compound & system & functional & remark & result \\
\hline
surface reaction CCF_ads → CF_ads + C$_{ads}$ over Ir(111) & - & rev-vdW-DF2 & the saddle has no imaginary mode on a rigid slab; DFT didn't follow the whole path & breaking C–C bond length in the transition state 1.88 Å; net Bader charge of the adsorbate at the transition state -0.66 e; ZPE correction to E$_{a}$,fwd -0.07 eV \\
surface reaction c-C6(ads) → chain-C6(ads) on Rh(211) & chain-C6: a chain of bare carbon atoms, ring-C6: a ring of bare carbon atoms & rev-vdW-DF2 & - & breaking C–C bond length in the transition state 2.14 Å; absolute value of the transition-state imaginary frequency, frozen slab 446 cm-1; net Bader charge of the adsorbate at the transition state -1.18 e; ZPE correction to E$_{a}$,fwd -0.06 eV \\
CH$_{3}$C(C)CC(CH)CH$_{3}$* fragmentation step giving CH$_{3}$C(C)CCCH$_{3}$* + CH* on an Ru(10-11) slab & - & rev-vdW-DF2 & - & breaking C–C bond length in the transition state 1.91 Å; absolute value of the transition-state imaginary frequency, frozen slab 303 cm-1; net Bader charge of the adsorbate at the transition state -1.35 e; ZPE correction to E$_{a}$,fwd -0.09 eV \\
c-C5* → CCCCC* step on the Mo (321) facet & ring-C5: a ring of bare carbon atoms & rev-vdW-DF2 & - & breaking C–C bond length in the transition state 2.00 Å; absolute value of the transition-state imaginary frequency, frozen slab 486 cm-1; net Bader charge of the adsorbate at the transition state -2.64 e; ZPE correction to E$_{a}$,fwd -0.05 eV \\
CHCCHCHCCHO* fragmentation step giving CHCCHCHC* + HCO* on an W(110) slab & - & rev-vdW-DF2 & - & breaking C–C bond length in the transition state 2.00 Å; absolute value of the transition-state imaginary frequency, frozen slab 382 cm-1; net Bader charge of the adsorbate at the transition state -2.81 e; ZPE correction to E$_{a}$,fwd -0.07 eV \\
reaction acac* → CH3C(CH)O* + CH3CO* on Si-terminated CoSi2(111) & acac: acetylacetonate & rev-vdW-DF2 & - & breaking C–C bond length in the transition state 2.01 Å; absolute value of the transition-state imaginary frequency, frozen slab 339 cm-1; net Bader charge of the adsorbate at the transition state -2.01 e; ZPE correction to E$_{a}$,fwd -0.04 eV \\